DFT results

Crystal  Symmetry  System  Method  Remark  Result  expt.
Mg4 Ni3 Pt9  Pm-3m, no. 221  -  r²SCAN  -  V/N 14.5 Å3/atom  -
Be3 I12 Rh2  P622, no. 177  -  r²SCAN  -  theoretical density 3.16 g/cc; energy above the convex hull of competing phases 56 meV atom⁻¹; E_coh per atom 2.67 eV per atom  -
Ba5Sn4O13  P4/mmm  -  r²SCAN  -  theoretical density 6.97 g/cc; energy above the convex hull of competing phases 1 meV atom⁻¹; E_coh per atom 5.25 eV per atom  -
Cs3SbSe4  Pnma  (010) surface  HSE06, as a correction to r²SCAN+rVV10  -  IP (HSE06) 4.56 eV; hybrid-functional (HSE06) electron affinity at the most stable facet 1.91 eV  -
MgNi26Pd2In8Ga3N8  Pm  (001) surface  r²SCAN  on the MgNi2In3 side of (001), C next to Ni, O to In, Mg and Ni  r2SCAN energy of CO2 fragments coadsorbed on neighboring sites -0.87 eV  -
Os1 Ru2 W1  Cmcm, no. 63  -  r²SCAN  -  magnetic moment 0.00 μ_B/atom  -
corundum-type V2O3  R-3c  -  r²SCAN+rVV10  -  theoretical density 5.07 g/cc; energy above the convex hull of competing phases -44 meV atom⁻¹; E_coh per atom 6.39 eV per atom  density = 4.87 g/cm³ (293 K), cohesive energy = 6.21 eV per atom (heats of formation)
C1 Hf2 In2  R-3m, no. 166  -  r²SCAN  -  magnetic moment 0.00 μ_B/atom  -
Pb7 S24 Tc1  Cm, no. 8  -  r²SCAN+rVV10  the magnetic order is undecided  magnetic moment 0.09 μ_B/atom  -
Li8Sr3Ca3CuP3N12  P21  -  HSE  -  theoretical band gap in the presence of spin-orbit coupling 3.18 eV; theoretical density 3.47 g/cc; energy above the convex hull of competing phases 29 meV atom⁻¹  -
α′-Ga2S3 (0 1 0)  Cc, no. 9  -  r²SCAN  -  γ_surf 0.44 J m-2  -
Cd1 Mg8 Mo15 O32  Cm, no. 8  -  r²SCAN+U  -  V/N 12.2 Å3/atom  -
B2 Co1 Ge1 Mn4  I4/mcm, no. 140  -  revTPSS  -  maximum on-site magnetic moment 2.22 μ_B; volume magnetization μ_0M 1.49 T; unsigned degree of spin polarisation at E_F 22 %; energy of the lowest non-ferromagnetic order relative to the ferromagnetic state 42 meV per magnetic atom  -
La1 O4 Y1  P21/m, no. 11  -  r²SCAN  -  theoretical density 5.71 g/cc; energy above the convex hull of competing phases 25 meV atom⁻¹; E_coh per atom 6.38 eV per atom  -
Ge9 Mg7 O24  P2, no. 3  -  r²SCAN  -  bulk modulus B 109 GPa  -
O6 Sc2 W1  P321, no. 150  -  HSE  -  theoretical VBM–CBM gap 4.55 eV  -
Ba2 O1 Te1  P4/nmm, no. 129  -  r²SCAN  -  shear modulus G 17 GPa; Young's modulus of elasticity 44 GPa  -
NaCu3Mn4O12  Im-3  -  r²SCAN  -  theoretical density 5.71 g/cc; energy above the convex hull of competing phases 12 meV atom⁻¹; E_coh per atom 4.58 eV per atom; total density of states (TDOS) at E_F 0.29 per eV per atom  -
Cd1 S2  Pnnm, no. 58  -  r²SCAN  -  bulk modulus B 66 GPa  -
In5 Ir1 Sm3  P-62m, no. 189  neutral V_{Sm}, Sm-rich  r²SCAN  -  formation enthalpy 3.74 eV  -
Pt2 Ta1 (1 0 0)  Cmcm, no. 63  -  r²SCAN  -  γ_surf 2.44 J m-2  -
B1 O3 Ru1  R-3c, no. 167  -  r²SCAN  -  V/N 9.2 Å3/atom  -
Mg3CdSe4  I-42m  -  r²SCAN+rVV10  -  V/N 26.5 Å3/atom  -
RbK3PO3N  P213  -  r²SCAN  -  bulk modulus B 30 GPa  -